Computed values

Compound & Case & Method & Remark & Smallest bond length d(Zr–N) [angstrom] & Longest Zr–N bond length [angstrom] & Shortest Zr–O_surf bond distance [angstrom] & Maximum Zr–O bond distance to the substrate [angstrom] & z coordinate relative to the highest non-hydrogen atom of the slab without adsorbate [angstrom] \\
\hline
amorphous HfO2 with a surface OH density of 6.7 nm⁻² & Zr atom (in C8H25N4Zr; bonded to 4 N, and to 2 O of the surface) of reacted Zr(NMe2)4 (turned into C8H25N4Zr (with H from the slab, on Hf and O)), at a coverage of 0.84/nm² & r2SCAN+rVV10 & one small patch, and a learned potential made the glass; other products may be lower & 2.10 & 2.37 & 2.18 & 2.21 & 0.4 \\